Calculated properties

## cubic TaMo7 (Im-3m, cubic)
r2SCAN meta-GGA results
compression modulus: 264 GPa

## cementite (iron carbide) (Pnma, orthorhombic)
r2SCAN+DMFT at 600 K with a fixed double counting results
relative change in resistivity for a tenfold reduction in the assumed scattering rate: 10 %
paramagnetic-state electron thermal conductivity at 600 K from dynamical mean-field theory: 16.2 W/(m·K)

## rhombohedral ordered CaTe0.25Se0.75 (R3m, rhombohedral)
r2SCAN+rVV10 results
density: 2.96 g/cc
signed distance to the hull of all other phases (positive above): 355 meV per atom
cohesive energy (E_coh): 4.31 eV/atom

## orthorhombic BaCu2SnSe4 (copper barium tin selenide) (Ama2, orthorhombic), temperature: 300
HSE06 hybrid DFT results
maximum directional lattice thermal conductivity κ_lat at T = 300 K (BTE with HSE06 force constants): 1.30 W/(m·K)
average lattice thermal conductivity without isotope scattering at 300 K from the Boltzmann transport equation using HSE06: 1.15 W/(m·K)
proportion of heat-carrying phonon scattering due to 4-phonon interactions at 300 K (Peierls-Boltzmann equation, HSE06 hybrid functional): 7.5 %
mean free path above which phonons carry half of the heat at 300 K (Boltzmann transport, HSE06): 32.7 nm
a-axis lattice thermal conductivity at 300 K (BTE, HSE06): 1.18 W/(m·K)
bb component of the lattice thermal conductivity tensor at 300 K (BTE with HSE06 force constants): 0.94 W/(m·K)

## (121)-oriented tetragonal Li2MgGeTe4 surface (I-4, tetragonal)
r2SCAN+rVV10 results
surface energy σ: 0.48 J/m²

## ε-titanium monoxide
phonons alone in r2SCAN, at 300 K results
conduction-electron mean free path at 300 K calculated with r2SCAN plus any correction for spin-orbit interaction: 24.2 nm
phonon contribution to the electrical resistivity at 300 K: 24.90 μΩ·cm
lab value: TiO (phase not stated): resistivity 170 μΩ cm

## monoclinic YC (yttrium monocarbide) (C2/m, monoclinic)
phonons alone in r2SCAN, at 300 K results
conduction-electron mean free path at 300 K calculated with r2SCAN plus any correction for spin-orbit interaction: 3.6 nm
intrinsic (phonon-limited) resistivity ρ_e-ph at T = 300 K (r²SCAN plus SOC correction, if any): 60.42 μΩ·cm

## tetragonal Ag2GaBO4 (I-4, tetragonal)
HSE06 hybrid DFT results
computed minimum direct energy gap: 2.45 eV

## cubic DyBi (dysprosium bismuthide) (Fm-3m, cubic)
r2SCAN, for the best-conducting or the mean polarisation results
remark: above a zero of ε1 at 0.55 eV that is too damped to count
lowest plasmon energy ħω_p (highest-conductivity or averaged polarization): 12.91 eV

## monoclinic AlCrCl6 (C2, monoclinic)
Boltzmann equation in r2SCAN+U+rVV10 results
remark: without scattering by spins
minimum over directions of the lattice thermal conductivity κ_l at 300 K from Boltzmann transport using r2SCAN with a Hubbard U correction: 1.17 W/(m·K)
r2SCAN+U+vdW anisotropy of κ_lat at 300 K (max/min over directions): 8.83
average lattice thermal conductivity at 300 K from the Boltzmann transport equation with r2SCAN+U: 7.20 W/(m·K)

## rhombohedral MnZrO3 (R-3, rhombohedral)
r2SCAN+U results
shear modulus: 56 GPa
Young's modulus: 150 GPa

## BN (F-43m)
HSE06 hybrid DFT results
computed bandgap energy: 5.81 eV
lab value: band gap 6.4 eV (cubic)

## ABW-type CsFeSiO4, gap: HSE06, wavelength: 589, thickness: 500
an independent-particle absorption spectrum (r2SCAN, shifted to HSE06's gap) results
computed absorption onset offset E_onset − E_g: 0.04 eV
real refractive index (589 nm): 1.70
589 nm birefringence: 0.013

## CaNiAs2O7 (P21/c)
r2SCAN+U results
net spin moment: 0.00 μ_B/atom

## rhombohedral MnFe3Si4 (R3, rhombohedral)
r2SCAN meta-GGA results
enthalpy of formation: -0.28 eV/atom

## chalcopyrite CuGaTe2 (I-42d), temperature: 300
DFT (PBEsol) results
phonon thermal conductivity κ_ph in the best heat-conducting direction at 300 K (Boltzmann transport, PBEsol functional): 12.94 W/(m·K)
directionally averaged isotopically pure lattice thermal conductivity κ_lat at 300 K from the Boltzmann transport equation with the PBEsol functional: 13.18 W/(m·K)
4ph share of the total scattering rate of heat-carrying phonons in a PBEsol phonon BTE calculation at 300 K: 17.3 %
MFP above which phonons contribute half of κ_L at 300 K from the Boltzmann transport equation with PBEsol: 190.4 nm
PBEsol lattice thermal conductivity κ_a at T = 300 K from the Peierls–Boltzmann equation: 12.89 W/(m·K)
b-axis lattice thermal conductivity κ_lat at 300 K (PBEsol, phonon BTE): 12.89 W/(m·K)
lab value: thermal conductivity 0.064 W/(cm K) (chalcopyrite)